First-principles data

When CsCuO (Cmcm) is calculated with MACE-MPA-0 (machine-learned potential), the E_f is -1.06 eV per atom.
We ran MACE-MPA-0 (machine-learned potential) on zinc-blende HgSe (F-43m) (uniaxially strained by -1% along [111]) and found that its energy relative to the unstrained structure is 0.512 meV/atom and its uniaxial tensile stress (negative in compression) is -0.521 GPa.
We ran BLYP on CoTaO3 (R-3) and found that its calculated band gap is 0.36 eV.
We ran MACE-MPA-0 (machine-learned potential) on Cd2GeSe4 (I-42m) and found that its lowest optical phonon frequency at Γ (imaginary shown as negative) is 49.96 cm^-1.
We ran rVV10 on TaBSe (R-3m) and found that its incompressibility is 77 GPa.
When Si4GeSn3 (Cm) is calculated with DFT (r2SCAN), the V/N is 25.6 Å³ per atom.
When CrCoNi2 (P4/mmm) is calculated with DFT (LDA) (remark: doubtful), the DOS near E_F (about ±0.2 eV) is 1.247 states/eV per atom, the ⟨v_F⟩ is 2.026 10⁵ m/s, the spin polarization near the Fermi level is 76.91 % and the maximum spin magnetic moment on a single atom is 1.639 Bohr magnetons.
When CaMg2Au2 (I4/mmm) is calculated with PET-MAD-S 1.6 (machine-learned potential), the E_f is -0.64 eV per atom.
When Y3ZnAl2 (P4/mmm) is calculated with DFT (r2SCAN), the c-axis resistivity scaling figure of merit (ρ_0λ) is 31.39 10⁻¹⁶ Ω m².
When Cu2HgZrSe2Te2 (Fmm2) is calculated with MS0, the calculated lowest direct bandgap is 0.411 eV.
We ran DFT-PBEsol on ZrCuGaAl (Pmmm) and found that its E_f is -0.47 eV per atom.
We ran DFT (r2SCAN) on chalcopyrite CuBSe2 (I-42d) (ε = +3% along [110], all other strain components zero) and found that its static k value is 10.2.
When YInGe2O7 (C2) is calculated with hybrid DFT (HSE06), the average nearest-neighbor distance around Ge (CN = 4) is 1.750 Å.
When ordered Ga0.4Sc0.4Al0.2N (R3m) is calculated with optB86b-vdW (remark: doubtful: it includes the strain energy of another functional's geometry), the E_f is -1.19 eV per atom.
When PtNiGeSi (Pmn2_1) is calculated with DFT (r2SCAN), the E_f is -0.47 eV per atom.
When ordered Rb2S0.5Se0.5 (P4/mmm) is calculated with DFT (LDA), the static k value is 5.9.